Calculated properties

VB$_2$F$_8$ in C2/m; HSE06+D3(BJ) (remark: without LO-TO splitting); highest Γ-point phonon frequency 1263 cm⁻¹